DFT results

orthorhombic Pd8Ga2Te in Immm was studied in r²SCAN, where its N(EF) including spin-orbit coupling equals 0.38 per eV per atom.
Within r²SCAN, Ti2Au6Al in P42/mnm is found to have a N(EF) including spin-orbit coupling of 0.51 per eV per atom.
Within r²SCAN, orthorhombic Zr2PdPt in Pmn21 is found to have a single-crystal elastic constant C11 of 230 GPa, a single-crystal elastic constant C12 of 131 GPa, a single-crystal elastic constant C13 of 156 GPa, a single-crystal elastic constant C22 of 174 GPa, a single-crystal elastic constant C23 of 143 GPa and a single-crystal elastic constant C33 of 216 GPa.
triclinic C6H12O2 in P-1 was studied in r2SCAN+rVV10 shifted to the HSE06 gap, where its long-wavelength refractive index equals 1.54, its ε_inf equals 2.36, its refractive index at a wavelength of 589 nm equals 1.55, its long-wavelength birefringence equals 0.080, its birefringence Δn at 589 nm equals 0.084 and its V-number equals 71.
rhombohedral Mn3SnO8 in R-3m was studied in HSE06, where its largest magnitude of the magnetisation integrated over one Mn-centred atomic sphere equals 2.70 μ_B.
LaZrCu2 in P4/mmm was studied in r²SCAN, where its ħω_p (intraband, unscreened) equals 4.90 eV, its minimum unscreened plasma energy over polarizations equals 4.48 eV, its lowest plasmon energy equals 12.53 eV, its Q_LSP (−ε′/ε″) at 633 nm equals 0.15, its fraction of incident sunlight absorbed by an opaque specimen equals 41 % and its luminous transmittance T_lum for a 10 nm thin film equals 32 %.
Within r²SCAN, CaCo2B2N in I4/mmm is found to have a largest sphere-integrated spin magnetic moment of 0.93 μ_B.
monoclinic FrAg2CuSe2 in C2/m was studied in r2SCAN+rVV10, where its nearest-neighbour bond length d(Cu–Se) equals 2.26 angstrom, its nearest-neighbour bond length d(Ag–Se) equals 2.51 angstrom and its nearest-neighbour bond length d(Fr–Se) equals 3.67 angstrom.
Within r²SCAN, hexagonal RbSc2InS4 in P-6m2 is found to have a computed band-gap energy of 1.39 eV.
Within r2SCAN+rVV10, tetragonal Ba2IrInN in P4/mmm is found to have an absorption cross section per unit volume of a small sphere in water from 400 to 700 nm of 28 μm²/μm³ and an absorption cross section per unit volume of a small sphere in water from 700 to 1350 nm of 6.9 μm²/μm³.
Within r2SCAN shifted to the HSE06 gap, double perovskite NaLaMgTeO6 is found to have a c-axis refractive index at 589 nm of 1.89, an index of refraction along b at a wavelength of 589 nm of 1.90 and an index of refraction for 589 nm light polarized perpendicular to the bc-plane of 1.91.
orthorhombic CsLaCl4 in Pnma was studied in r2SCAN+rVV10, where its n(Cs 5p) per atom summed over filled states equals 6.0, its centre of gravity of the occupied Cs 5p states with respect to the top of the valence band equals -5.95 eV, its n(La 5d) per atom summed over filled states equals 1.5, its n(La 4f) per atom summed over filled states equals 0.2, its centre of gravity of the occupied La 4f states with respect to the top of the valence band equals -1.26 eV and its n(Cl 3p) per atom summed over filled states equals 5.5.
trigonal NaCdVCl6 in P-31c was studied in r2SCAN+U+rVV10, where its nearest-neighbour bond length d(V–Cl) equals 2.40 angstrom, its nearest-neighbour bond length d(Cd–Cl) equals 2.62 angstrom and its nearest-neighbour bond length d(Na–Cl) equals 2.78 angstrom.
monoclinic La3Y4Te8 in C2/m was studied in r2SCAN+rVV10, where its N(EF) including spin-orbit coupling equals 0.50 per eV per atom.
tetragonal Sc5NiRu4 in P4/mmm was studied in r²SCAN, where its shear modulus μ equals 60.2 GPa, its E-modulus equals 158 GPa, its negative ratio of transverse to axial strain equals 0.32, its D_calc equals 7.08 g/cm^3, its bulk modulus equals 143 GPa and its elastic anisotropy (universal index) equals 0.47.
monoclinic La4OsBr4 in C2/c was studied in r2SCAN+rVV10, where its V/N equals 32.8 Å3/atom.
monoclinic Y4RuRh in C2/c was studied in r²SCAN, where its zz component of the Ru electric-field-gradient tensor in its principal axis system equals -12.9 ×10²¹ V/m², its ruthenium electric field gradient (EFG) asymmetry parameter equals 0.18, its absolute value of the nuclear quadrupole coupling constant of ruthenium equals 144 MHz, its highest NQR transition frequency for Ru equals 42.9 MHz, its zz component of the Rh electric-field-gradient tensor in its principal axis system equals 7.37 ×10²¹ V/m² and its rhodium electric field gradient (EFG) asymmetry parameter equals 0.59.
Within r²SCAN, Sc2WRh5B2 in P4/mbm is found to have a zz component of the Sc electric-field-gradient tensor in its principal axis system of 1.14 ×10²¹ V/m², a scandium electric field gradient (EFG) asymmetry parameter of 0.75, an absolute value of the nuclear quadrupole coupling constant of scandium of 6.05 MHz, a highest NQR transition frequency for Sc of 1.22 MHz, a zz component of the W electric-field-gradient tensor in its principal axis system of -4.21 ×10²¹ V/m² and a tungsten electric field gradient (EFG) asymmetry parameter of 0.00.
La3AgIn2 in P-3m1 was studied in r²SCAN, where its Fermi-level density of states equals 0.87 per eV per atom.
Within r2SCAN+rVV10, Cs2Ce2S5 in Cmce is found to have a formation energy of -1.90 eV atom⁻¹.
tetragonal La8Po3O8Se in P4/mmm was studied in r²SCAN, where its formation energy equals -3.25 eV atom⁻¹.
monoclinic K3Tm2BiSe6 in C2/m was studied in r2SCAN+rVV10, where its n(Se 4p) per atom summed over filled states equals 4.9 and its centre of gravity of the occupied Se 4p states with respect to the top of the valence band equals -1.56 eV.
Within r²SCAN, cubic Cu3Ga7 in Im-3m is found to have a real part of the dielectric constant at a wavelength of 633 nm of -25 and an ε″(633 nm) of 26.
Within r²SCAN, tetragonal BaRh2In2 in I4/mmm is found to have a mean Bader charge on barium atoms of 1.30 e, a mean Bader charge on rhodium atoms of -0.78 e and a mean Bader charge on indium atoms of 0.13 e.